formula	method	remark	thermochemical threshold at 0 K [eV]
gas-phase dissociative ionization e⁻ + GaMe2(CF3) → GaMe(CF3)⁺ + CH3 + 2 e⁻	PBE0-D3(BJ)//ωB97X-D3(BJ)	not checked against measurements	10.13
gas-phase ion-pair formation e⁻ + IrCp(NMe3) → IrCp⁻ + NMe3⁺ + e⁻	PBE0-D3(BJ)//ωB97X-D3(BJ)	not checked against measurements	8.21
the gas-phase dissociative ionization e⁻ + NiOI → NiO⁺ + I + 2 e⁻	B2GP-PLYP-D3(BJ)//ωB97X-D3(BJ)	not checked against measurements	10.94
electron attachment to an isolated W(PF3)3 molecule with dissociation into neutral W(PF3)2 and the PF3⁻ anion	B2GP-PLYP-D3(BJ)//ωB97X-D3(BJ)	not checked against measurements	3.53